Calculated properties

At the r2SCAN level, MoReN (P63mc) shows a bulk elastic modulus of 379 GPa.

At the PBE level, LiScNiSi (F-43m) shows a bulk elastic modulus of 110 GPa.

According to r2SCAN+rVV10, GaOF (Pmmn) has a bulk elastic modulus of 81 GPa.

According to r2SCAN+rVV10, lead(II) thiocyanate (C2/c) has a bulk elastic modulus of 33 GPa.